Computed values

According to ωB97M-V//r²SCAN+rVV10, bis(ethylcyclopentadienyl)ruthenium adsorbed on a full inhibitor layer of methanesulfonic acid (bound by MeSO3H + OH* → CH3SO3* + H2O; 3.4 per nm²), less one molecule per cell, on amorphous SiO₂ surface bearing 4.1 OH groups per nm² (surface cell area 1.45 nm²) (remark: not checked against measurements; one patch of a glass that a learned potential made; the slab has a lower form) has an adsorption energy for molecular (undissociated) adsorption, negative if favorable of -0.97 eV. At the r²SCAN+rVV10 level, tricarbonyl(2,3-dimethylbutadiene)ruthenium adsorbed on a full inhibitor layer of acetic acid (bound by AcOH + NH2* → C2H3O2* + NH3; 4.3 per nm²) on amorphous Si₃N₄ with surface densities of 4.3 NH₂ and 4.3 NH per nm² (surface cell area 1.16 nm²) (remark: not checked against measurements; one patch of a glass that a learned potential made; the slab has a lower form) shows an adsorption energy for molecular (undissociated) adsorption, negative if favorable of -0.73 eV. At the optB88-vdW//r²SCAN+rVV10 level, methoxo(methyl)bis(methylcyclopentadienyl)hafnium adsorbed on a full inhibitor layer of (dimethylamino)trimethylsilane (bound by SiMe3(NMe2) → SiC5H14N* + ½ H2; 1.9 per nm²) on bare Ru(0001) surface (surface cell area 1.57 nm²) (remark: not checked against measurements) shows an adsorption energy for molecular (undissociated) adsorption, negative if favorable of -0.85 eV. According to r²SCAN+rVV10, dichlorobis(cyclopentadienyl)hafnium adsorbed on a full inhibitor layer of aniline (bound by aniline → C6H6N* + ½ H2; 2.0 per nm²), less one molecule per cell, on bare W(110) surface (surface cell area 1.48 nm²) (remark: not checked against measurements) has an adsorption energy for molecular (undissociated) adsorption, negative if favorable of -1.72 eV.